## Cs4UBr7 [C2/m, monoclinic]
r²SCAN+U shifted to the HSE06 gap results
refractive index at 589 nm (nearly perpendicular to the bc plane): 1.72
refractive index at 589 nm (at 8° from c): 1.73
refractive index at 589 nm (along b): 1.74

## MnNiCu2 [I-4m2, tetragonal]
r2SCAN meta-GGA results
colour CIELAB (L*): 79
colour CIELAB (a*): -1
colour CIELAB (b*): 3
colour CIELAB (C*): 3